With DFT (r2SCAN), we obtain for an H atom (neighbours In at 1.74 Å (which has 4 O); nearest O at 2.62 and 2.71 Å) at an O vacancy holding two H (charge 0; as two H on metals; the missing O was bonded to 1 In and 2 Zn; nearest metals Zn at 2.0 Å, In at 2.1 Å, Zn at 2.3 Å, In at 3.4 Å and In at 3.4 Å) in a-In-Zn-O (cation ratio In:Zn = 2:1) (remark: such values missed their lab check, which had only other elements; a learned potential made the glass) a quadrupole coupling C_Q of ²H of 0.062 MHz and a field-gradient asymmetry η of 0.08.